First-principles data

LDA run on YAsS₂ [Cm] (remark: doubtful: it includes the strain energy of another functional's geometry) finished: formation energy = -1.36 eV atom⁻¹
PET-OMAD-S (machine-learned potential) run on InK₃Cl₆ [R3̄] finished: formation energy = -1.69 eV atom⁻¹
N12 run on YCsSe₂ [R3m] finished: formation energy = -1.57 eV atom⁻¹
HSE06 run on NbRhPtCu [I-4m2] finished: formation energy = -0.63 eV atom⁻¹
r2SCAN+rVV10 run on SnSb₃ [R3̄m] (remark: doubtful: it includes the strain energy of another functional's geometry) finished: formation energy = 0.00 eV atom⁻¹
PET-OMAD-S (machine-learned potential) run on GeSbAs₂ [Cm] finished: formation energy = 0.02 eV atom⁻¹
r2SCAN run on Ca₃SeTe₂ [Immm] finished: formation energy = -2.04 eV atom⁻¹
vdW-DF3-opt2 run on SnRh₃ [I4/mmm] (remark: doubtful: it includes the strain energy of another functional's geometry) finished: formation energy = -0.24 eV atom⁻¹